{"compound": "gallium selenide Ga2Se3", "space_group": "I4_1md, #109", "observed": "Ga2Se3 (phase not stated): formation enthalpy = -405.85 kJ/mol (298 K)", "method": "r2SCAN", "energy of formation [eV per atom]": -0.69}
{"compound": "Pd-In compound PdIn2", "space_group": "I4/mcm, #140", "method": "HSE06", "remark": "doubtful: it includes the strain energy of another functional's geometry", "energy of formation [eV per atom]": -0.53}
{"compound": "copper tin telluride Cu2SnTe3", "space_group": "Imm2, #44", "observed": "Cu2SnTe3 (phase not stated): formation enthalpy = -118.7 kJ/mol (298 K, EMF)", "method": "PBEsol", "energy of formation [eV per atom]": -0.09}
{"compound": "marrite (PbAgAsS3)", "method": "SCAN", "remark": "doubtful: it includes the strain energy of another functional's geometry", "energy of formation [eV per atom]": -0.34}
{"compound": "La-Ga compound La5Ga2", "space_group": "Ibam, #72", "method": "PBEsol", "energy of formation [eV per atom]": -0.34}
{"compound": "scandium indium aluminum nitride Sc2InAl2N5", "space_group": "Imm2, #44", "method": "AM05", "remark": "doubtful: it includes the strain energy of another functional's geometry", "energy of formation [eV per atom]": -1.32}
{"compound": "Sn3TiS3Se5", "space_group": "Pm, #6", "system": "freestanding sheet, layer count 1", "method": "r2SCAN+rVV10", "remark": "doubtful: it includes the strain energy of another functional's geometry", "energy of formation [eV per atom]": -0.61}
{"compound": "barium tantalum niobium oxide Ba2TaNbO6", "space_group": "Fm-3m, #225", "method": "r2SCAN", "energy of formation [eV per atom]": -3.18}
{"compound": "La7Ac", "space_group": "Fm-3m", "method": "PBEsol", "energy of formation [eV per atom]": 0.00}
{"compound": "SrNiGe2", "space_group": "Cmcm", "method": "LDA", "remark": "doubtful: it includes the strain energy of another functional's geometry", "energy of formation [eV per atom]": -0.61}
{"compound": "Mn-Pt-Cu compound MnPt3Cu", "space_group": "Cmcm, #63", "method": "SevenNet-l3i5 (machine-learned potential)", "remark": "not the ground state", "energy of formation [eV per atom]": -0.25}
{"compound": "HfSbTe4", "space_group": "C2/m, #12", "method": "MACE-MPA-0 (machine-learned potential)", "remark": "doubtful: it includes the strain energy of another functional's geometry", "energy of formation [eV per atom]": -0.46}
{"compound": "As2S2O", "space_group": "C2, #5", "method": "PBEsol+D3(BJ)", "remark": "doubtful: it includes the strain energy of another functional's geometry", "energy of formation [eV per atom]": -0.42}
{"compound": "Pd8Au2Te", "space_group": "C2/m", "method": "HSE06", "remark": "doubtful: it includes the strain energy of another functional's geometry", "energy of formation [eV per atom]": -0.25}
{"compound": "hafnium platinum silicide HfPtSi2", "space_group": "Pmn2_1, #31", "method": "r2SCAN", "energy of formation [eV per atom]": -0.63}
{"compound": "Mg6SeS2Te3", "space_group": "P31m, #157", "method": "r2SCAN-L", "energy of formation [eV per atom]": -1.22}